{"compound": "orthorhombic SrAlGaSe₄", "space_group": "Ama2, no. 40", "method": "r²SCAN", "density [g cm⁻³]": 4.371, "average nearest-neighbor distance [Å]": 2.520, "a-axis lattice constant [Å]": 11.05, "b lattice parameter [Å]": 11.01, "c [Å]": 6.251, "⟨dNN⟩ (Sr site, 8-fold coordination) [Å]": 3.279}
{"compound": "tetragonal CrMoPt₈", "space_group": "P4/m, no. 83", "method": "r²SCAN", "density [g cm⁻³]": 18.79, "average nearest-neighbor distance [Å]": 2.750, "a-axis lattice constant [Å]": 6.216, "c [Å]": 3.908, "⟨dNN⟩ (Pt site, 12-fold coordination) [Å]": 2.777}
{"compound": "triclinic Mg₃ZnSi₄As₈", "space_group": "P1, no. 1", "method": "r²SCAN", "density [g cm⁻³]": 3.836, "average nearest-neighbor distance [Å]": 2.401, "a-axis lattice constant [Å]": 6.575, "b lattice parameter [Å]": 6.833, "c [Å]": 8.191, "average bond length from Mg to its 4 closest atoms [Å]": 2.603}
{"compound": "trigonal Ta₂Ti₃CN₄", "space_group": "P3m1, no. 156", "method": "r²SCAN", "density [g cm⁻³]": 9.182, "average nearest-neighbor distance [Å]": 2.170, "a-axis lattice constant [Å]": 2.938, "c [Å]": 13.88, "⟨dNN⟩ (Ti site, 6-fold coordination) [Å]": 2.182}
{"compound": "CuHg2GaSeS3", "space_group": "P1", "method": "r²SCAN", "density [g cm⁻³]": 6.463, "average nearest-neighbor distance [Å]": 2.371, "a-axis lattice constant [Å]": 5.726, "b lattice parameter [Å]": 5.731, "c [Å]": 6.852, "average bond length from Se to its 4 closest atoms [Å]": 2.545}
{"compound": "Pb4SiGe3", "space_group": "Pmm2", "method": "r²SCAN", "density [g cm⁻³]": 7.370, "average nearest-neighbor distance [Å]": 2.694, "a-axis lattice constant [Å]": 3.818, "b lattice parameter [Å]": 3.973, "⟨dNN⟩ (Pb site, 4-fold coordination) [Å]": 3.140}
{"compound": "monoclinic YLuO₄", "space_group": "C2/m, no. 12", "method": "r²SCAN", "density [g cm⁻³]": 7.262, "average nearest-neighbor distance [Å]": 1.969, "a-axis lattice constant [Å]": 13.32, "b lattice parameter [Å]": 3.653, "c [Å]": 6.757, "conventional-cell β [degrees]": 114.2}
{"compound": "rhombohedral In₃Al₂AsSb₄", "space_group": "R3m, no. 160", "method": "r²SCAN", "density [g cm⁻³]": 5.072, "average nearest-neighbor distance [Å]": 2.672, "a-axis lattice constant [Å]": 4.465, "c [Å]": 54.64, "⟨dNN⟩ (As site, 4-fold coordination) [Å]": 2.644}